First-principles data

cesium gold chloride Cs5Au4Cl (space group No. 71) | r2SCAN | mean Bader charge (Cs): 0.80 e | mean Bader charge (Au): -0.79 e | mean Bader charge (Cl): -0.86 e
tetragonal spinel CuMn2O4 | r2SCAN+U | mean Bader charge (Cu): 1.06 e | mean Bader charge (Mn): 1.83 e | mean Bader charge (O): -1.18 e
KAgSbSe3 (space group No. 11) | r2SCAN+rVV10 | mean Bader charge (K): 0.81 e | mean Bader charge (Ag): 0.24 e | mean Bader charge (Sb): 1.12 e | mean Bader charge (Se): -0.72 e
scandium iridium silicide ScIr2Si4 (space group No. 62) | r2SCAN | mean Bader charge (Sc): 1.57 e | mean Bader charge (Ir): -2.35 e | mean Bader charge (Si): 0.78 e